r2SCAN+U gives trigonal AcZnPuO6 in P312 a volume of 15.1 Å³ per atom.

r2SCAN gives Y4Ga5Si2 in P2/m a volume of 21.0 Å³ per atom.

r2SCAN gives monoclinic Pd2Pt5Cu2 in C2/m a volume of 14.4 Å³ per atom.

r2SCAN gives SrMgPt in P4/nmm a volume of 24.5 Å³ per atom.